crystal & symmetry & system & method & remark & result \\
\hline
AlInN$_{2}$(010) surface & Pna2$_{1}$, #33 & 10.0 Å film & PBEsol & - & mean nearest-neighbour distance 1.918 Å; geometric slab thickness excluding atomic radii 8.586 Å; shortest interatomic distance d$_{min}$ 1.791 Å \\
GeSnTe$_{2}$ & - & two-dimensional crystal & PBE+rVV10L & doubtful & ionisation energy 4.46 eV \\
GeMgSSe & R3m, #160 & neutral S monovacancy, 28-atom cell & HSE06@PBE & - & theoretical largest energy gap near the Fermi level 1.482 eV; theoretical energy gap between occupied and unoccupied states 1.482 eV \\
TaW2Si6 & C2/m & neutral Si vacancy (next to 5 Si, 3 Ta and 2 W), 27-atom cell & r2SCAN & - & density of states within about 0.4 eV of the Fermi energy 0.317 states/eV per atom \\